Calculated properties

Crystal	Space group	Method	Remark	Result
EuYbSn	P63/mmc	DFT-HSE06	-	calculated band gap 0.00 eV
Ti5TaC6	C2/m	DFT-r2SCAN	-	Ti 3d PDOS per atom integrated over occupied states 2.7; Ta 5d PDOS per atom integrated over occupied states 3.7; C 2p PDOS per atom integrated over occupied states 3.4; C 2p-band center vs. E<sub>F</sub> (occupied states) -3.57 eV
tetragonal CaMg<sub>2</sub>Ge<sub>2</sub>	P4/nmm	DFT-r2SCAN	-	R at λ = 450 nm 54 %; R at λ = 550 nm 44 %; R at λ = 633 nm 36 %; R at λ = 650 nm 35 %
tetragonal Sr<sub>2</sub>Pd<sub>4</sub>As<sub>3</sub>P	P-4m2	DFT-r2SCAN	-	P 3p PDOS per atom integrated over occupied states 3.8; P 3p-band center vs. E<sub>F</sub> (occupied states) -3.61 eV
orthorhombic Mg<sub>2</sub>AgIn	Pmm2	DFT-r2SCAN	-	width of the hyperbolic region 0.00 eV; mean imaginary part of the interband dielectric function from 800 to 2500 nm 57
LiSrTa2O6(OH)	Ama2	DFT-r2SCAN	-	principal component of the electric field gradient at the lithium site 0.169 ×10²¹ V/m²; EFG asymmetry (Li) 0.40; absolute value of eQV_zz/h at the lithium nucleus 0.163 MHz; maximum lithium nuclear quadrupole resonance (NQR) frequency 0.084 MHz; principal component of the electric field gradient at the strontium site -1.88 ×10²¹ V/m²; EFG asymmetry (Sr) 0.40
Y3Ni2Ir7	R-3m	DFT-r2SCAN	-	unscreened Drude plasma frequency ħω_p 3.07 eV; minimum unscreened plasma energy over polarizations 2.93 eV; lowest bulk plasmon energy 14.69 eV; plasmonic quality factor −ε<sub>1</sub>/ε<sub>2</sub> at 633 nm 0.24; opaque-surface solar absorptance α<sub>sol</sub> 34 %; luminous transmittance T<sub>lum</sub> for a 10 nm thin film 15 %
cubic YCoZn<sub>4</sub>	F-43m	DFT-r2SCAN	-	imaginary part of the dielectric constant due to interband transitions at 3 eV 22; imaginary part of the dielectric constant due to interband transitions at 5 eV 6.3
rhombohedral LaYMg<sub>2</sub>Ag<sub>4</sub>	R-3m	DFT-r2SCAN	-	intraband plasma frequency 4.54 eV; root-mean-square Fermi velocity 4.82 ×10⁵ m/s; bulk resistivity × electron mean free path 12.6 ×10⁻¹⁶ Ω m²; plasma frequency along the direction where it is lowest 3.81 eV; ħω_p (max) 4.87 eV; resistivity scaling figure of merit ρλ for the best axis 11.4 ×10⁻¹⁶ Ω m²
monoclinic Sc<sub>2</sub>Ni<sub>2</sub>Ga<sub>3</sub>	C2/m	DFT-r2SCAN	metallic, and in good metals electrons carry most of the heat	Pugh ratio (K/G) 2.07; speed of longitudinal sound waves 5.53 km/s; speed of sound (transverse waves) 3.00 km/s; mean acoustic wave velocity 3.35 km/s; Debye temperature (Θ<sub>D</sub>) 399 K; κ<sub>min</sub> 1.0 W/m·K
monoclinic Cs<sub>3</sub>Sc<sub>2</sub>CrSe<sub>6</sub>	C2/m	r²SCAN+rVV10	-	m(Cr) 2.99 Bohr magnetons
NaLi3Zr2S6	C2/m	DFT-r2SCAN	-	Bader volume averaged over Na sites 8.3 Å^3; Bader volume averaged over Li sites 3.8 Å^3; Bader volume averaged over Zr sites 12.6 Å^3; Bader volume averaged over S sites 30.2 Å^3
tetragonal SrRhPtSn<sub>2</sub>	P4/nmm	DFT-r2SCAN	-	real part of the relative permittivity at 633 nm -12; imaginary part of the dielectric function at 633 nm 16
monoclinic SrPd<sub>3</sub>Ag<sub>9</sub>	C2/m	DFT-r2SCAN	-	Bader partial charge averaged over Sr sites 1.46 e; Bader partial charge averaged over Pd sites -0.35 e; Bader partial charge averaged over Ag sites -0.05 e
monoclinic AcRe<sub>2</sub>O<sub>8</sub>Br	C2/m	r²SCAN shifted to the HSE06 gap	-	index of refraction for b-polarized light (589 nm) 1.84; index of refraction for a-polarized light (589 nm) 1.85; refractive index at 589 nm normal to the ab plane 1.91
tetragonal Ba<sub>5</sub>Pt<sub>2</sub>Sn	I4/mcm	DFT-r2SCAN	-	average volume per atom 37.0 Å³ per atom